Calculated properties

Task: estimate the PBE result for ordered Ta₂.₅Nb₂.₅Si₃ [I4̄] (ε_biax = +1.6% in the (001) plane).
Answer: density of states N(E) averaged over approximately E_F ± 0.4 eV 0.411 states/eV per atom, strain energy per atom 9.763 meV atom⁻¹ and average in-plane stress (tensile positive) 6.092 GPa

Q: What does PBE give for Zr₂BiCsO₆ [P4/mmm]?
A: The formation energy per atom is -2.42 eV/atom.

Q: What does PBE+D3(BJ) give for ordered GaTe₀.₅Se₀.₅ [P3m1] (ordered, space group P3m1, 33% unlike pairs)?
A: The ΔE relative to the P3m1 ordered structure (0% unlike pairs) is 0.276 meV atom⁻¹.

Task: estimate the PET-OMAD-S (machine-learned potential) result for WO3 [Pm-3m] (+1% biaxial strain in the (001) plane) (remark: without LO-TO splitting).
Answer: highest optical phonon frequency at Γ 578 cm⁻¹

Q: What does PBE give for Rb2FCl [Pma2]?
A: The a is 6.301 Å, the lattice parameter b is 6.451 Å, the lattice parameter c is 6.505 Å, the ρ is 2.831 g/cc, the ⟨d_NN⟩ is 2.856 Å and the smallest first-neighbour distance of chlorine is 3.167 Å.

Measurements on TiSrO3 (Pm-3m) find a band gap of 3.2 eV (cubic perovskite).
Task: estimate the TPSS result for cubic perovskite TiSrO₃.
Answer: theoretical band gap E_g 1.96 eV

Q: What does SCAN give for TaYO₄ [Cmmm]?
A: The directional harmonic mean hole mass ⟨1/m_h*⟩⁻¹ is 2.311 m_e.

Task: estimate the LAK result for NbBiPb₂O₆ [Pmm2].
Answer: electron band mass 0.57 m_e

When La2O3 (P-3m1) is measured, the band gap is 6.0 eV (indirect, approximate).
Q: What does GW (G0W0@PBE) give for hexagonal La2O3 [P-3m1]?
A: The theoretical band gap E_g is 5.66 eV.

Q: What does PBEsol give for NbLiO₃ [C2/m]?
A: The energy per atom referenced to the R3̄ structure is 23.74 meV atom⁻¹.

Q: What does vdW-DF give for Au₅Ca [F4̄3m] ((111) biaxial strain, ε_∥ = -3%, ε_⊥ = 0)?
A: The density of states N(E) averaged over approximately E_F ± 0.2 eV is 0.323 states/eV per atom.

Task: estimate the PBE result for A15 PtV₃ (ε_biax = -1.5% in the (110) plane).
Answer: ρ 10.55 g/cc, ⟨d_NN⟩ 2.454 Å, smallest first-neighbour distance of platinum 2.659 Å, longest Pt bond length in the first coordination shell 2.706 Å and lattice strain Δd/d_0 of the (110) planes 1.388 %

Experiment gives Mg3P2 (Ia-3) a band gap of 1.6 eV (approximate value).
Task: estimate the GW (G0W0@PBE) result for Mg₃P₂ [Pn3̄m].
Answer: theoretical band gap E_g 1.70 eV

Task: estimate the PBEsol result for ZrNbSi4 [F222].
Answer: ρ 5.389 g/cc, ⟨d_NN⟩ 2.593 Å, a 4.931 Å, lattice parameter b 8.441 Å, lattice parameter c 8.779 Å and average distance from the Nb site to its 10 nearest neighbors 2.756 Å

Q: What does PBEsol give for Ga₄NP₂As [Amm2] (pressure: 8 GPa)?
A: The volume per atom is 17.0 Å³ per atom.

Q: What does LDA give for In₂CuGeO₆ [P6̄m2] (ε_biax = +1.5% in the (112̄0) plane)?
A: The maximum atom-resolved spin moment is 0.579 μB, the strain energy per atom is 2.465 meV atom⁻¹ and the average in-plane stress (tensile positive) is 2.611 GPa.